First-principles data

compound	symmetry	case	theory	energy relative to the R3 ordering with 25% unlike pairs [meV atom⁻¹]
ordered InGa₀.₅Al₀.₅S₃	R3	R3 ordering, 62% unlike pairs	PBEsol	15.79